Calculated properties

With transition-state theory on rev-vdW-DF2//r2SCAN+rVV10, we obtain for the reaction O-H* + SiMe(NMe2)3 → O-SiMe(NMe2)2* + HNMe2 (SiMe(NMe2)3 = tris(dimethylamino)(methyl)silane) on methylated amorphous SiO₂ with 2.8 Si-CH₃/nm² and 1.4 OH/nm² (model of SiOCH) (1.45 nm² cell, gas at 10 Pa) (remark: this method missed its lab check on sticking probabilities; one patch of a glass that a learned potential made; the slab may have a lower form) a log10 of the net rate per site in s⁻¹, ignoring competing reactions (150 °C) of -2.4, a log10 of the net rate per site in s⁻¹, ignoring competing reactions (250 °C) of -2.7, a log10 of the net rate per site in s⁻¹, ignoring competing reactions (350 °C) of -2.9 and a log10 of the net rate per site in s⁻¹, ignoring competing reactions (450 °C) of -3.0.
With transition-state theory on optB88-vdW//r2SCAN+rVV10, we obtain for the reaction Hf(MeCp)2Me(OMe) → Hf(MeCp)2(OMe)* + Me* (Hf(MeCp)2Me(OMe) = methoxo(methyl)bis(methylcyclopentadienyl)hafnium) at a full inhibitor layer of (dimethylamino)trimethylsilane (bound by SiMe3(NMe2) → SiC5H14N* + ½ H2; 1.9 per nm²) on bare ruthenium(0001) (1.57 nm² cell, gas at 10 Pa) (remark: not checked against measurements; a product has no bond to the surface, and might desorb; from a constrained structure, not a true saddle; the inhibitors move aside, over an unknown barrier; the product can fall back, so it assumes a further step that takes 1 s; the top may be a constrained point on the way into the layer; with estimated vibrations) a log10 of the net rate per site in s⁻¹, ignoring competing reactions (150 °C) of -17.6, a log10 of the net rate per site in s⁻¹, ignoring competing reactions (250 °C) of -17.7 and a log10 of the net rate per site in s⁻¹, ignoring competing reactions (350 °C) of -17.7.
Calculations on the reaction N-H* + SiMe2(NMe2)2 → N-SiMe2(NMe2)* + HNMe2 (SiMe2(NMe2)2 = bis(dimethylamino)dimethylsilane) on amorphous Si₃N₄ with surface densities of 4.3 NH₂ and 4.3 NH per nm² (1.16 nm² cell, gas at 10 Pa) with transition-state theory on ωB97M-V//r2SCAN+rVV10 (remark: r2SCAN+rVV10 missed its lab check on sticking probabilities; its edge-sharing tetrahedra may be unusually reactive; one patch of a glass that a learned potential made; the slab has a lower form) yield a log10 of the net rate per site in s⁻¹, ignoring competing reactions (150 °C) of -11.3, a log10 of the net rate per site in s⁻¹, ignoring competing reactions (250 °C) of -9.7, a log10 of the net rate per site in s⁻¹, ignoring competing reactions (350 °C) of -8.6 and a log10 of the net rate per site in s⁻¹, ignoring competing reactions (450 °C) of -7.7.
With transition-state theory on rev-vdW-DF2//r2SCAN+rVV10, we obtain for the reaction CF3COOH → O2CCF3* + H* on bare copper(111) (0.88 nm² cell, gas at 10 Pa) (remark: this method missed its lab check on sticking probabilities; assumes that the H is carried off) a log10 of the net rate per site in s⁻¹, ignoring competing reactions (150 °C) of 0.1, a log10 of the net rate per site in s⁻¹, ignoring competing reactions (250 °C) of 0.1, a log10 of the net rate per site in s⁻¹, ignoring competing reactions (350 °C) of 0.1 and a log10 of the net rate per site in s⁻¹, ignoring competing reactions (450 °C) of 0.2.
With transition-state theory on rev-vdW-DF2//r2SCAN+rVV10, we obtain for the reaction Mo(CO)6 → Mo(CO)5* + CO at a full inhibitor layer of isopropanol (bound by iPrOH + OH* → C3H7O* + H2O; 3.6 per nm²), less one molecule per cell, on a-Al₂O₃ with a surface OH coverage of 7.2 per nm² (1.11 nm² cell, gas at 10 Pa) (remark: not checked against measurements; one patch of a glass that a learned potential made; the slab has a lower form; with estimated vibrations) a log10 of the net rate per site in s⁻¹, ignoring competing reactions (150 °C) of -14.8, a log10 of the net rate per site in s⁻¹, ignoring competing reactions (250 °C) of -12.0 and a log10 of the net rate per site in s⁻¹, ignoring competing reactions (350 °C) of -10.0.
Calculations on the reaction [C5H7O2]* + Ru(EtCp)2 → EtCp* + [C5H7O2]Ru(EtCp)* (Ru(EtCp)2 = bis(ethylcyclopentadienyl)ruthenium) at a full inhibitor layer of acetylacetone (enol) (bound by Hacac + OH* → C5H7O2* + H2O; 3.1 per nm²), less one molecule per cell, on a-Ta₂O₅ with a surface OH coverage of 4.7 per nm² (1.27 nm² cell, gas at 10 Pa) with transition-state theory on HSE06-D3(BJ)//r2SCAN+rVV10 (remark: not checked against measurements; a lower path may exist; from a constrained structure, not a true saddle; one patch of a glass that a learned potential made; the constraint may raise the top; the product can fall back, so it assumes a further step that takes 1 s; the slab has a lower form; with estimated vibrations) yield a log10 of the net rate per site in s⁻¹, ignoring competing reactions (150 °C) of -43.8, a log10 of the net rate per site in s⁻¹, ignoring competing reactions (250 °C) of -35.9 and a log10 of the net rate per site in s⁻¹, ignoring competing reactions (350 °C) of -31.9.
Calculations on the reaction Hf(NMe2)4 → Hf(NMe2)3* + NMe2* (Hf(NMe2)4 = tetrakis(dimethylamido)hafnium) at a full inhibitor layer of butanethiol (bound by BuSH → C4H9* + S* + ½ H2; 2.7 per nm²), less one molecule per cell, on bare tungsten(110) (1.48 nm² cell, gas at 10 Pa) with transition-state theory on optB88-vdW//r2SCAN+rVV10 (remark: not checked against measurements; the product can fall back, so it assumes a further step that takes 1 s; with estimated vibrations) yield a log10 of the net rate per site in s⁻¹, ignoring competing reactions (150 °C) of 0.1, a log10 of the net rate per site in s⁻¹, ignoring competing reactions (250 °C) of -3.6 and a log10 of the net rate per site in s⁻¹, ignoring competing reactions (350 °C) of -6.2.
With transition-state theory on ωB97M-V//r2SCAN+rVV10, we obtain for the reaction Cl* + BuSH → SBu* + HCl (BuSH = butanethiol) on chlorinated m-HfO₂(1̄11) (2.3 terminal Cl/nm², 6.9 bridging Cl/nm²) (1.31 nm² cell, gas at 10 Pa) (remark: r2SCAN+rVV10 missed its lab check on sticking probabilities; includes the strain of a crowded layer) a log10 of the net rate per site in s⁻¹, ignoring competing reactions (150 °C) of -17.7, a log10 of the net rate per site in s⁻¹, ignoring competing reactions (250 °C) of -14.6, a log10 of the net rate per site in s⁻¹, ignoring competing reactions (350 °C) of -12.5 and a log10 of the net rate per site in s⁻¹, ignoring competing reactions (450 °C) of -11.0.
Calculations on the reaction O-H* + RuCpEt(CO)2 → O-RuEt(CO)2* + CpH (RuCpEt(CO)2 = dicarbonyl(cyclopentadienyl)(ethyl)ruthenium) on hydroxylated monoclinic ZrO₂(1̄11) with 4.5 bridging OH nm⁻² (1.33 nm² cell, gas at 10 Pa) with transition-state theory on rev-vdW-DF2//r2SCAN+rVV10 (remark: this method missed its lab check on sticking probabilities) yield a log10 of the net rate per site in s⁻¹, ignoring competing reactions (150 °C) of -10.1, a log10 of the net rate per site in s⁻¹, ignoring competing reactions (250 °C) of -7.5, a log10 of the net rate per site in s⁻¹, ignoring competing reactions (350 °C) of -5.9 and a log10 of the net rate per site in s⁻¹, ignoring competing reactions (450 °C) of -4.9.
With transition-state theory on optB88-vdW//r2SCAN+rVV10, we obtain for the reaction C4H9S* → C4H9* + S* at a full inhibitor layer of butanethiol (bound by BuSH → C4H9S* + ½ H2; 5.9 per nm²) on bare molybdenum(110) (1.54 nm² cell) (remark: r2SCAN+rVV10 missed its lab check on layers' densities and losses; a structure isn't fully relaxed; the loss may only thin the layer; the product can fall back, so it assumes a further step that takes 1 s; the products may lie far above their lowest places) a log10 of the net rate per site in s⁻¹, ignoring competing reactions (150 °C) of -0.7, a log10 of the net rate per site in s⁻¹, ignoring competing reactions (250 °C) of -0.6, a log10 of the net rate per site in s⁻¹, ignoring competing reactions (350 °C) of -0.5 and a log10 of the net rate per site in s⁻¹, ignoring competing reactions (450 °C) of -0.4.
Calculations on the reaction O-[C4H12NSi]* + Hf(NMe2)4 → O-Hf(NMe2)3* + [C4H12NSi]NMe2* (Hf(NMe2)4 = tetrakis(dimethylamido)hafnium) at a full inhibitor layer of bis(dimethylamino)dimethylsilane (bound by SiMe2(NMe2)2 + H* → SiC4H12N* + C2H7N; 2.0 per nm²) on a-TiO₂ with a surface OH coverage of 4.1 per nm² (1.46 nm² cell, gas at 10 Pa) with transition-state theory on rev-vdW-DF2//r2SCAN+rVV10 (remark: not checked against measurements; from a constrained structure, not a true saddle; one patch of a glass that a learned potential made; the product can fall back, so it assumes a further step that takes 1 s; the true top may be higher; with estimated vibrations) yield a log10 of the net rate per site in s⁻¹, ignoring competing reactions (150 °C) of -14.1, a log10 of the net rate per site in s⁻¹, ignoring competing reactions (250 °C) of -15.1 and a log10 of the net rate per site in s⁻¹, ignoring competing reactions (350 °C) of -15.7.
Calculations on the reaction [C4H9S]* + Ru(tmm)(CO)3 → [C4H9S]Ru(tmm)(CO)2* + CO (Ru(tmm)(CO)3 = tricarbonyl(trimethylenemethane)ruthenium) at a full inhibitor layer of butanethiol (bound by BuSH → C4H9S* + H*; 5.1 per nm²) on pristine C54-TiSi₂(001) (1.57 nm² cell, gas at 10 Pa) with transition-state theory on r2SCAN+rVV10 (remark: not checked against measurements; a structure isn't fully relaxed; from a constrained structure, not a true saddle; the final products' energy is unknown; the slab has a lower form; with estimated vibrations) yield a log10 of the net rate per site in s⁻¹, ignoring competing reactions (150 °C) of -53.6, a log10 of the net rate per site in s⁻¹, ignoring competing reactions (250 °C) of -43.8 and a log10 of the net rate per site in s⁻¹, ignoring competing reactions (350 °C) of -37.1.
With transition-state theory on r2SCAN+rVV10, we obtain for the reaction Mo(cht)(CO)3 → Mo(cht)(CO)2* + CO (Mo(cht)(CO)3 = tricarbonyl(cycloheptatriene)molybdenum) on Si(100)-(2×1) with two H per dimer, one on each dimer atom (1.18 nm² cell, gas at 10 Pa) (remark: this method missed its lab check on sticking probabilities; with estimated vibrations) a log10 of the net rate per site in s⁻¹, ignoring competing reactions (150 °C) of -13.9, a log10 of the net rate per site in s⁻¹, ignoring competing reactions (250 °C) of -11.4, a log10 of the net rate per site in s⁻¹, ignoring competing reactions (350 °C) of -9.7 and a log10 of the net rate per site in s⁻¹, ignoring competing reactions (450 °C) of -8.4.
With transition-state theory on r2SCAN+rVV10, we obtain for the reaction [C2H3O2]* + Ru(tmm)(CO)3 → [C2H3O2]Ru(tmm)(CO)2* + CO (Ru(tmm)(CO)3 = tricarbonyl(trimethylenemethane)ruthenium) at a full inhibitor layer of acetic acid (bound by AcOH → C2H3O2* + ½ H2; 5.6 per nm²), less one molecule per cell, on clean TiN (100) facet (1.78 nm² cell, gas at 10 Pa) (remark: not checked against measurements; an upper limit; from a constrained structure, not a true saddle; other bonds change too; the final products' energy is unknown; the true top may be higher; with estimated vibrations) a log10 of the net rate per site in s⁻¹, ignoring competing reactions (150 °C) of -11.0, a log10 of the net rate per site in s⁻¹, ignoring competing reactions (250 °C) of -9.0 and a log10 of the net rate per site in s⁻¹, ignoring competing reactions (350 °C) of -7.6.